First-principles data

MACE-MPA-0 (machine-learned potential) gives Ti2VSi2Ge in Cmmm a formation enthalpy of -0.4 eV/atom.
r2SCAN predicts that BiBaO<sub>2</sub>I in I4mm, No. 107 has a formation enthalpy of -2.0 eV/atom.